Simulation summary

Sc2In3YN6 (P3m1, No. 156)
functional: MACE-MPA-0 (machine-learned potential)
cell volume per atom: 12.8 Å³/atom

HfZr5GaSb2 (Amm2, No. 38)
functional: r²SCAN
cell parameter a: 3.926 Å
b-axis lattice constant: 13.19 Å
unit-cell parameter c: 7.603 Å
mass density: 7.998 g/cm3
mean nearest-neighbour distance: 2.862 Å
min. Hf–1NN distance: 2.690 Å

coronene (C24H12), under 3 GPa
functional: rVV10
softest optical mode frequency at q = 0 (negative if unstable): 56.05 cm-1

SrY2S4 (P2/m, No. 10)
functional: WC
heat of formation: -2.33 eV atom⁻¹